Simulation summary

| Formula | Symmetry | Method | net magnetic moment μ [Bohr magnetons per atom] |
|---|---|---|---|
| CsCuKSb | Cmcm | r²SCAN+rVV10 | 0.00 |
| Cl₄F₃KMo₂ | C2 | DFT (r2SCAN) | 0.00 |
| Ag2S | P212121 | r²SCANh | 0.00 |
| RbAgO2 | Pmmm | DFT (r2SCAN) | 0.00 |
| BBe₂ | P6̄2m | DFT (PBE) | 0.00 |
| Cs₂F₆Fe | I4/mmm | DFT (PBE) | 0.44 |
| F₆FeSc | Imma | r²SCAN+U | 0.00 |
| F₆PTl | R3̄ | DFT (r2SCAN) | 0.00 |
| Cl₆K₂MnNi | P4/mmm | r²SCAN+U+rVV10 | 0.00 |
| Li2NbMoO4 | P-6m2 | DFT (r2SCAN) | 0.00 |
| BaCoO₃ | Pm3̄m | DFT (r2SCAN) | 0.67 |
| AgAuEu₂Sb₂ | P6̄m2 | DFT (r2SCAN) | 2.33 |
| Ti2TcSn | Fm-3m | DFT (r2SCAN) | 0.14 |
| F₃Fe | P4/mbm | r²SCAN+U | 0.00 |
| BNi₂Zn | C2/m | DFT (r2SCAN) | 0.00 |
| KYTi2O6 | Pmc21 | r²SCAN+U | 0.00 |
| Lu2CoTcO6 | P21/m | r²SCAN+U | 0.00 |
| BrHgI | Pmc2₁ | r²SCAN+rVV10 | 0.00 |
| (C₆H₂O₂Cl₂)(Br₂) | P1̄ | r²SCAN+D4 | 0.00 |
| Ca₆GaN₂Si | Fm3̄m | DFT (r2SCAN) | 0.00 |
| Bi₂Ca₃ | P3̄m1 | r²SCANh | 0.00 |
| Al₃C₄HfTa | P6̄m2 | DFT (PBE) | 0.00 |
| V3CAs | Pnma | DFT (r2SCAN) | 0.00 |
| Ca₂Fe₃O₁₂Sr₃ | P1 | r²SCAN+U | 0.60 |
| CoGa₂Mg | Pnma | DFT (r2SCAN) | 0.00 |
| ordered CaGeI₀.₅Cl₂.₅ | R3̄m | r²SCAN+rVV10 | 0.00 |
| B₂Fe₅MnTa₂ | P4/mbm | DFT (PBE) | 0.00 |
| NNbO₃Sr₂ | P2₁ | r²SCANh | 0.00 |
| Lu₃Na₃O₁₂Te₂ | P1 | hybrid DFT (HSE06) | 0.00 |
| Hg₂O₆S₂ | R3̄ | DFT (r2SCAN) | 0.00 |
| B₄RuW | P6̄m2 | DFT (PBE) | 0.00 |
| Co₂Cs₃O₅ | Cm | r²SCAN+U | 0.00 |